First-principles data

Task: estimate the r2SCAN meta-GGA result for hexagonal Co2Ta9S6 (P-62m, no. 189).
Answer: Re(ε) at 633 nm 6.7 and optical dielectric constant (imaginary part, 633 nm) 20

Q: What does r2SCAN+rVV10 give for CsNaSiS3 (P-1)?
A: The ⟨V_Bader⟩(Cs) is 38.1 Å^3, the ⟨V_Bader⟩(Na) is 10.0 Å^3, the ⟨V_Bader⟩(Si) is 5.9 Å^3 and the ⟨V_Bader⟩(S) is 36.6 Å^3.